Calculated properties

Formula, Case, Functional, Remark, Result
amorphous SiBCN with 8% H (modelled as Si28B24N54C8H10), "reaction B-C + NH3 → B-NH2 + H-C of one molecule with one B-C bond, at one 1.64 Å bond picked for a low transition state and for a low product, with the attacked B bonded to 1 N and 2 C, and the leaving C to 2 B and 2 Si at angles of 91°, 117° and 121° to the bond", PBE0-D3(BJ) on r²SCAN+rVV10 geometries, not checked against measurements; the glass is a bond-switching model; this glass's gap and easiest reactions may be those of defects, energy of the pre-reaction complex relative to the gas-phase molecule and the bare glass -1.49 eV
[MoOCl₂(OH)(H₂O)₂] species in an aqueous medium, "distorted octahedral, S = 1/2", B3LYP-D4/C-PCM with no outer waters, -, largest harmonic vibrational wave number ν̃ 3828 cm⁻¹
the aqueous cleavage of the Si-O bond of Si(OH)2F-OSiH3 (a cluster model of SiO2) by acid hydrolysis with H3O⁺, "4 further explicit waters, etchant at 1 mol/L, associative path", ωB97M-V/C-PCM//B3LYP-D4, "this method missed its lab check; the change with temperature is unreliable; probably too high, as the hydronium must stay beside the bond", decadic logarithm of the Eyring–Polanyi rate per bond in s⁻¹ at 80 °C with etchant at 1 mol dm⁻³ -1.9; decadic logarithm of the Eyring–Polanyi rate per bond in s⁻¹ at 160 °C with etchant at 1 mol dm⁻³ -1.3
rock-salt zirconium monophosphide, structure optimized with r2SCAN, PBEsol, -, "ballistic-limit conductance per cross-sectional area, current crossing the (001) plane 0.684 ×10¹⁵ S/m²; ballistic-limit conductance per cross-sectional area, current crossing the (110) plane 0.784 ×10¹⁵ S/m²; ballistic-limit conductance per cross-sectional area, current crossing the (111) plane 0.831 ×10¹⁵ S/m²"